First-principles data

* Ti$_3$Ga$_3$Al$_2$ intermetallic in Pmmm, #47, (112) face: RPBE RPBE ΔE$_{ads}$(*C) 1.39 eV
* lutetium manganese sulfide Lu$_4$MnS$_7$ in Cm, #8, (101) face: RPBE RPBE ΔE$_{ads}$(*C) 4.07 eV
* Er2Ir2Al in Immm, (001) surface: RPBE RPBE ΔE$_{ads}$(*C) 2.51 eV
* TiPd4Zn3 in I4/mmm, (114) surface: RPBE RPBE ΔE$_{ads}$(*C) 3.281 eV, RPBE-calculated adsorption energy E$_{ads}$ for CH$_3$ 0.64 eV, RPBE adsorption energy of C relative to that of CH$_3$ 2.64 eV
* hafnium vanadium arsenide HfVAs in Pnma, #62, (210) face: RPBE RPBE ΔE$_{ads}$(*C) 1.36 eV
* Cr$_3$MnGa$_2$ intermetallic in P4mm, #99, (110) face: RPBE RPBE ΔE$_{ads}$(*C) 2.00 eV
* (010) marcasite-type nickel diselenide surface: RPBE RPBE ΔE$_{ads}$(*C) 3.54 eV
* strontium iridium silicide SrIr$_2$Si$_2$ in I4/mmm, #139, (001) face: RPBE RPBE ΔE$_{ads}$(*C) 3.95 eV
* SmPtGa$_4$ intermetallic in Cmcm, #63, (112) face: RPBE RPBE ΔE$_{ads}$(*C) 2.79 eV
* Ag2InGaTe2Se2 in C2, (001) surface: RPBE (remark: relaxed again to a volume 10% larger than its try's) RPBE ΔE$_{ads}$(*C) 4.29 eV
* Nb3W2Mo4 in P-3m1, (0001) surface, slab: large: RPBE RPBE ΔE$_{ads}$(*C) 1.49 eV, RPBE ΔE$_{ads}$(*O) -1.15 eV, DFT-RPBE ΔΔE_ads(C − O) 2.64 eV
* MgCo in Fd-3m, (111) surface, slab: large: RPBE RPBE ΔE$_{ads}$(*C) 1.50 eV, RPBE ΔE$_{ads}$(*O) -1.51 eV, DFT-RPBE ΔΔE_ads(C − O) 3.011 eV